{"compound": "SnP2S6", "space_group": "R3, no. 146", "method": "optB88-vdW", "remark": "doubtful: it includes the strain energy of another functional's geometry", "formation energy [eV per atom]": -0.4}
{"compound": "B2 AgCd", "system": "neutral vacant cadmium site (VCd), 32-atom simulation cell", "method": "r²SCAN+D3(BJ)", "density of states within about 0.4 eV of the Fermi level [states/eV per atom]": 0.277}
{"compound": "MoSeS", "space_group": "C2/m, no. 12", "system": "nanosheet, 1-layer", "method": "PET-OMat-S+D3(BJ) (machine-learned potential)", "cleavage energy [J/m²]": 0.5}
{"compound": "Co2ZrSi2", "space_group": "I4/mmm, no. 139", "system": "(100) surface, 5.6-Å-thick slab", "method": "DFT-LDA", "surface energy [J/m²]": 3.0}
{"compound": "ThCu2", "space_group": "P6/mmm, no. 191", "system": "neutral vacant thorium site (VTh), supercell of 36 atoms, under copper-rich conditions", "method": "r2SCAN meta-GGA", "formation energy [eV]": 3.0}
{"compound": "YSn3", "space_group": "Pm-3m, no. 221", "method": "RPBE", "remark": "doubtful", "density of states within about 0.2 eV of the Fermi level [states/eV per atom]": 0.464}
{"compound": "TaZrSe4", "space_group": "C2/c, no. 15", "method": "r2SCAN meta-GGA", "remark": "doubtful: it includes the strain energy of another functional's geometry", "formation energy [eV per atom]": -1.2}
{"compound": "Ti3Se4Te2", "space_group": "P-3m1", "system": "P substituting for Te, 1 in 8", "method": "r²SCAN+rVV10", "remark": "doubtful: it includes the strain energy of another functional's geometry", "substitution energy [eV]": 0.6}